{"compound": "initially bare Cu(100), then modified (added Cl: 7.9 per nm²)", "system": "recoil ejection of CuCl from the surface, kick along the outward normal to the group CuCl as a whole with ligands that it shared with its neighbours, which has 8 Cu-Cu, 1 Cu-Cl and 3 Cl-Cu bonds to the surface and whose Cu lies 1.66 Å below the highest atom, 1.01 nm² cell at 0 K, one trajectory after a recoil of 6.533 eV", "method": "r²SCAN molecular dynamics", "force pulling the CuCl back (at 129.41 fs) [eV/Å]": 0.92, "force pulling the CuCl back (at 154.88 fs) [eV/Å]": 0.95, "force pulling the CuCl back (at 179.69 fs) [eV/Å]": 1.12, "force pulling the CuCl back (at 212.71 fs) [eV/Å]": 0.82, "force pulling the CuCl back (at 257.17 fs) [eV/Å]": 0.26}